Calculated properties

| Formula | Space group | System | Theory | Remark | Result |
|---|---|---|---|---|---|
| Y$_2$NiGa | No. 123 | - | r²SCAN | doubtful | mean Fermi speed 4.170 10⁵ m/s |
| In2AgZn | P4mm | - | HSE | doubtful | mean Fermi speed 12.64 10⁵ m/s |
| La$_2$ZnSn | No. 25 | - | GGA-PBEsol | - | mean Fermi speed 2.873 10⁵ m/s; Drude plasma energy ħω_p averaged over directions 2.824 eV; mean ρ$_0$ × λ over crystal directions 26.15 10⁻¹⁶ Ω m² |
| AuAs | No. 164 | - | SCAN | doubtful | mean Fermi speed 8.412 10⁵ m/s |
| Ba3Ca | Cmmm | - | r²SCAN | doubtful | mean Fermi speed 2.470 10⁵ m/s |
| TaNb$_3$ | No. 10 | at the lattice parameters of TaMo$_3$ | SCAN | doubtful | mean Fermi speed 4.762 10⁵ m/s |
| CaAgYZn | No. 99 | - | HSE | - | mean Fermi speed 4.155 10⁵ m/s |
| Cd$_3$Cu | No. 25 | at the lattice parameters of Ag$_3$Cu | DFT-LDA | doubtful | mean Fermi speed 13.24 10⁵ m/s |
| Sc$_2$RuPd | No. 123 | - | BEEF-vdW | - | mean Fermi speed 4.783 10⁵ m/s |
| NbGa | No. 63 | -1.5% (010) biaxial strain | rSCAN | - | mean Fermi speed 4.697 10⁵ m/s |
| Sc$_2$GaAl | No. 225 | - | WC | doubtful | mean Fermi speed 3.533 10⁵ m/s |
| RhPdZn$_2$ | No. 123 | - | rSCAN | doubtful | mean Fermi speed 8.123 10⁵ m/s |
| AgGa$_2$Ge | No. 123 | - | WC | doubtful | mean Fermi speed 11.42 10⁵ m/s |
| HgBiP | No. 156 | - | vdW-DF3-opt2 | doubtful | mean Fermi speed 8.248 10⁵ m/s |
| Pd$_2$Al | No. 139 | - | r²SCAN | doubtful | mean Fermi speed 8.125 10⁵ m/s |
| LuCoC$_2$ | No. 38 | sheared by +0.75% between the [001] and [010] axes | GGA-PBEsol | doubtful | mean Fermi speed 2.511 10⁵ m/s |
| Pd$_3$Cd | No. 221 | - | r²SCAN | doubtful | mean Fermi speed 3.431 10⁵ m/s |
| Pt$_3$Cd | No. 221 | at the lattice parameters of Pt$_3$Ag | GGA-PBEsol | doubtful | mean Fermi speed 4.104 10⁵ m/s |
| BaCaPtGa | No. 160 | - | TM | doubtful | mean Fermi speed 3.050 10⁵ m/s |
| Y$_2$AuIn | No. 123 | - | r²SCAN | doubtful | mean Fermi speed 5.133 10⁵ m/s |
| ZrSn | Cmcm | - | r²SCAN | doubtful | mean Fermi speed 3.722 10⁵ m/s |
| BaSrPt | No. 107 | - | WC | doubtful | mean Fermi speed 2.872 10⁵ m/s |
| CaMgLaAg | No. 99 | - | WC | doubtful | mean Fermi speed 3.253 10⁵ m/s |
| CV$_2$ | No. 164 | - | MS-B86bl | doubtful | mean Fermi speed 2.261 10⁵ m/s |